Computed values

Formula & Case & Functional & Remark & E$_{pass}$ (vs. O$_2$ molecules, E$_F$ at GaN midgap, exothermic if negative) [eV] & Passivation reaction energy (negative if exothermic) from H2O, releasing H2 (Fermi level at mid-gap of GaN) [eV] \\
\hline
N vacancy with added O near the interface of Si$_3$N$_4$ on the polar faces of GaN & a-Si$_3$N$_4$/GaN(0001) Ga-face, interface 1, 1.2 Å into the a-Si$_3$N$_4$ & r2SCAN & one site in one model; not checked against measurements & -6.09 & -3.61 \\